First-principles data

According to DFT (PBE), a neutral Nb vacancy defect (VNb) (site 2 of 4) in ordered NbAs₀.₂₅P₀.₇₅ in Cm, No. 8 (24-atom supercell) has a density of states within about 0.4 eV of the Fermi energy of 0.522 states/eV per atom.

At the DFT (PBE) level, Co substituting for Ni in NiIrGe in P4/nmm (25% Co) (remark: doubtful: the average over energy may be far from the value at the Fermi level itself, and can even change the other way) shows a density of states within about 0.4 eV of the Fermi energy of 0.820 states/eV per atom.

At the DFT (PBEsol) level, a Co dopant on a Ni site (CoNi) in CuAl2-type Ta₂Ni (12.5% Co-doped) shows a density of states within about 0.4 eV of the Fermi energy of 0.912 states/eV per atom.

According to DFT-LDA, ZnAl₂ in P3̄m1, No. 164 has a density of states within about 0.4 eV of the Fermi energy of 0.366 states/eV per atom.

At the DFT (PBE) level, ordered Hf₀.₅Ti₀.₅Si₂ in Amm2, No. 38 shows a density of states within about 0.4 eV of the Fermi energy of 0.272 states/eV per atom.

At the DFT (r2SCAN) level, YLuZn₁₇ in R3m, No. 160 shows a density of states within about 0.4 eV of the Fermi energy of 0.222 states/eV per atom and an alloy formation enthalpy from the R3̄m parent compounds Y₂Zn₁₇ and Lu₂Zn₁₇ of 0.328 meV atom⁻¹.

At the DFT (PBEsol) level, TaWO4 in Pmmm shows a density of states within about 0.4 eV of the Fermi energy of 0.415 states/eV per atom.

According to DFT (r2SCAN), Ge substituting for Si (next to 4 Co) in Co2NiSi6 in C2/m (1 in 24) has a density of states within about 0.4 eV of the Fermi energy of 0.217 states/eV per atom.

According to DFT (PBEsol), Ag₇Au₅In₂Sn₂ in I4̄2m, No. 121 has a density of states within about 0.4 eV of the Fermi energy of 0.304 states/eV per atom and an alloy formation enthalpy from the P4/mmm parent compounds Ag₆InSn and Au₆InSn of -34.54 meV atom⁻¹.

At the DFT (r2SCAN) level, a Sb dopant on a Te site (SbTe) (next to 3 W) in SnWTe₄ in P6̄m2, No. 187 (6.25% Sb-doped) shows a density of states within about 0.4 eV of the Fermi energy of 0.471 states/eV per atom.

According to DFT (PBE), Zr₃CN in R3̄, No. 148 has a density of states within about 0.4 eV of the Fermi energy of 0.598 states/eV per atom.

At the DFT (r2SCAN) level, Ge₂CSi₅ in Pm, No. 6 shows a density of states within about 0.4 eV of the Fermi energy of 0.109 states/eV per atom.

At the DFT (r2SCAN) level, a neutral Se vacancy (next to 1 Ta and 2 W) in a sheet of TaWSe4 (36-atom cell) shows a density of states within about 0.4 eV of the Fermi energy of 0.382 states/eV per atom.

According to DFT (r2SCAN), a Nb dopant on a Ti site (NbTi) in FeB-type titanium monoboride (1 of 16 replaced) has a density of states within about 0.4 eV of the Fermi energy of 0.467 states/eV per atom.

At the MS2 level, HfPdNi2Ge2 in P4mm shows a density of states within about 0.4 eV of the Fermi energy of 0.829 states/eV per atom.

At the DFT (PBEsol) level, a Si dopant on a Ge site (SiGe) in ordered Sn₀.₅Ge₀.₅ in C2/m, No. 12 (doped with 5.56% silicon and biaxially strained by +4.5% in the (010) plane) shows a density of states within about 0.4 eV of the Fermi energy of 0.462 states/eV per atom.

At the optB88-vdW level, Si2GeSn in P3m1 shows a density of states within about 0.4 eV of the Fermi energy of 0.078 states/eV per atom.

At the vdW-DF-C09 level, a Pb dopant on an In site (PbIn) in InGa₂P₂Sb in P3m1, No. 156 (1 of 4 replaced) (remark: doubtful) shows a density of states within about 0.4 eV of the Fermi energy of 0.184 states/eV per atom.

At the DFT (PBE) level, a neutral As-on-In antisite in Pt5InAs in P4/mmm (28-atom cell) shows a density of states within about 0.4 eV of the Fermi energy of 0.357 states/eV per atom.

At the DFT (r2SCAN) level, the neutral Ga self-interstitial (Gaᵢ) in Ga₂AsBi in R3m, No. 160 (28-atom supercell) shows a density of states within about 0.4 eV of the Fermi energy of 0.125 states/eV per atom.

According to DFT (PBEsol), MoAlB MAB phase has a density of states within about 0.4 eV of the Fermi energy of 0.228 states/eV per atom.

According to DFT-LDA, CoAuCuIn in F4̄3m, No. 216 has a density of states within about 0.4 eV of the Fermi energy of 0.759 states/eV per atom.

At the DFT (PBE) level, a Fe dopant on a Co site (FeCo) (12-fold site) in Mn₂Co₂₁B₆ in Fm3̄m, No. 225 (1 of 21 replaced) shows a density of states within about 0.4 eV of the Fermi energy of 1.145 states/eV per atom, a spin polarisation of the electronic states near the Fermi level of -21.83 %, a total spin magnetic moment of the cell of 25.98 Bohr magnetons and a maximum spin magnetic moment on a single atom of 2.522 Bohr magnetons.

According to DFT (PBEsol), diiron trioxide in R3̄c, No. 167 has a density of states within about 0.4 eV of the Fermi energy of 0.765 states/eV per atom, a spin polarisation of the electronic states near the Fermi level of -77.41 % and a maximum spin magnetic moment on a single atom of 0.939 Bohr magnetons. In experiments on Fe2O3 (α, R-3c), the ordered moment is 4.9 μB (for Fe, 4.2 K).